First-principles data

r2SCAN run on non-crystalline InGaZnO4 formed by cooling at 270 kelvin per picosecond, Ga atom (bonded to 4 O; 3.91 Å from the defect) at an O vacancy holding two H (charge +2; as one H on metal and a hydroxyl; the missing O was bonded to 2 Ga and 1 Zn; nearest metals Ga at 1.8 Å, Zn at 1.9 Å, Ga at 2.4 Å, In at 2.8 Å and Zn at 3.6 Å) (remark: not checked against measurements; a learned potential made the glass; includes a lasting rearrangement of the glass; without the cell's charged background, about 0.2 eV higher per unit of positive charge; with the core hole its sign may differ) finished: Ga 1s XPS binding energy shift (initial-state approximation) referenced to the mean of all Ga sites in the defect-free film = 0.62 eV, initial-state gallium 1s core-electron binding energy minus that of the same atom without the defect = -0.05 eV